Calculated properties

Calculations on RhS2O6F2 (P-1) with r2SCAN+rVV10 and HSE06 yield an optical permittivity ε_opt of 2.58, an ionic contribution to the dielectric constant of 1.32, a refractive index n of 1.60, a birefringence magnitude of 0.152, an optical reflectivity at photon energies below E_g of 0.054 and an electronic polarizability α_e of 12.0 Å³ per formula unit.